Calculated properties

crystal  space group  system  method  remark  result
SrGa2O4  P21  (100) surface  DFT (r2SCAN)  -  valence band maximum below the vacuum level 5.42 eV
half-Heusler LuPtSb(331) surface  F-43m  -  DFT (r2SCAN)  may be polar  surface energy γ 1.44 J m⁻²
V2SiO4  Fd-3m  temperature: 300, grain: 20  Boltzmann equation in r²SCAN+U  -  mean phonon Γ/ω at 300 K (r2SCAN+U BTE) 0.70 %; κ_C/(κ_P + κ_C) at T = 300 K (r2SCAN+U phonon BTE) 1.65 %
half-Heusler TaFeSb  -  -  DFT (r2SCAN)  -  volumetric mass density 11.51 g/cm3; formation energy with respect to competing phases -55 meV per atom; E_coh 5.24 eV atom⁻¹
cubic perovskite BaNbO3  Pm-3m  -  r²SCAN+rVV10  -  volumetric mass density 6.76 g/cm3; formation energy with respect to competing phases -25 meV per atom; E_coh 6.70 eV atom⁻¹; electronic density of states at the Fermi level N(E_F) 0.25 per eV per atom
layered LiCoO2  R-3m  -  DFT (r2SCAN)  -  magnetic moment 0.00 μB/atom
orthorhombic In2AlS4  Imma  -  r²SCAN+rVV10  -  ΔH_f -0.83 eV atom⁻¹
delafossite CuGaO2  R-3m  -  r²SCAN, quasi-harmonic to first order  -  direction-averaged linear expansion coefficient α_L(300 K) computed with the r2SCAN functional 6.8 10⁻⁶/K; average linear thermal expansion coefficient from 300 to 1000 K calculated with r2SCAN 8.4 10⁻⁶/K; thermodynamic Gruneisen parameter γ_th at T = 300 K from the r2SCAN meta-GGA 1.14; α_V B_T (300 K, r²SCAN) 3.32 MPa/K